Calculated properties

1. atomic H adsorbed on Si-terminated CoSi2(111) precovered with 3.4 acac per nm², 1.49 nm² cell, acac: acetylacetonate: rev-vdW-DF2 (remark: the surface itself rearranges; the layer rearranges into a lower form than its reference) shortest H–Co bond length between adsorbate and surface 1.52 Å
2. H* on Co/Si-terminated CoSi(100) with 3.4 CH2CHCH2* per nm², supercell area of 1.17 nm²: rev-vdW-DF2 shortest H–Co bond length between adsorbate and surface 1.62 Å